Calculations on orthorhombic GeLi2S4Zn [Pmn21] with r²SCAN, averaged at 300 K, over all directions yield a ⟨mh*⟩ of 1.13 m_0.

With r²SCAN, without spin-orbit coupling, averaged at 300 K, over all directions, we obtain for orthorhombic Al4Ge3O12 [P21212] a ⟨mh*⟩ of 2.89 m_0.

Calculations on monoclinic Al3Be2Cu2LiMg2S10 [P21] with r²SCAN, averaged at 300 K, over all directions yield a ⟨mh*⟩ of 4.91 m_0.

Calculations on InAlTeO6 [P-31c] with r²SCAN+rVV10, averaged at 300 K yield a ⟨mh*⟩ of 7.10 m_0.

Calculations on tetragonal Sr3Al2O6 (tristrontium aluminate) [I4/mmm] with r²SCAN, averaged at 300 K, over all directions yield a ⟨mh*⟩ of 1.15 m_0.

Calculations on orthorhombic SiC2 (silicon dicarbide) [Pna21] with r²SCAN, averaged at 300 K, over all directions yield a ⟨mh*⟩ of 0.52 m_0.

With r²SCAN, averaged at 300 K, over all directions, we obtain for orthorhombic BiGaO3 [Cmc21] a ⟨mh*⟩ of 2.98 m_0.

Calculations on monoclinic Mg5O12Zn7 [Pm] with r²SCAN+rVV10, averaged at 300 K yield a ⟨mh*⟩ of 3.95 m_0.

With r²SCAN+rVV10, without spin-orbit coupling, averaged at 300 K, over all directions, we obtain for wurtzite magnesium telluride [P63mc] a ⟨mh*⟩ of 1.33 m_0.

Calculations on BaGa4Se7 [Pc] with r²SCAN+rVV10, without spin-orbit coupling, averaged at 300 K, over all directions yield a ⟨mh*⟩ of 0.95 m_0.

Calculations on rhombohedral AgAlBe2O4 [R-3m] with a calculation of effective masses (r²SCAN on HSE06's structure, without spin-orbit coupling) yield a ⟨mh*⟩ of 1.21 m_0, a hole effective mass in the lightest direction of 0.95 m_0, an effective hole mass mh* along the direction of largest mass of 2.66 m_0, a hole DOS mass of 5.55 m_0, a splitting between the top two valence bands at the VBM of 2.01 eV and a minimum VB1–VB2 splitting over states near the VBM of 1.78 eV.

With a calculation of effective masses (r²SCAN on HSE06+D3's structure, without spin-orbit coupling), we obtain for In3GaN4 [I-42m] a ⟨mh*⟩ of 0.94 m_0, a hole effective mass in the lightest direction of 0.89 m_0, an effective hole mass mh* along the direction of largest mass of 0.97 m_0, a hole DOS mass of 2.05 m_0, a splitting between the top two valence bands at the VBM of 0.00 eV and a minimum VB1–VB2 splitting over states near the VBM of 0.00 eV.

Calculations on Ca4Bi2O9 [P-3c1] with r²SCAN, averaged at 300 K, over all directions yield a ⟨mh*⟩ of 3.89 m_0.

Calculations on rhombohedral Ga2HgSe2 [R-3m] with r²SCAN, averaged at 300 K, over all directions yield a ⟨mh*⟩ of 0.36 m_0.

Calculations on monoclinic GeO6Si2 [C2] with r²SCAN+rVV10, averaged at 300 K yield a ⟨mh*⟩ of 6.03 m_0.

Calculations on orthorhombic AsCaNaO4 [Cmcm] with r²SCAN+rVV10, averaged at 300 K yield a ⟨mh*⟩ of 3.57 m_0.

Calculations on CsKAgNbS4 [C2/c] with r²SCAN, without spin-orbit coupling, averaged at 300 K, over all directions yield a ⟨mh*⟩ of 2.14 m_0.

With r²SCAN, averaged at 300 K, over all directions, we obtain for SrPbHfGeO6 [F-43m] a ⟨mh*⟩ of 1.32 m_0.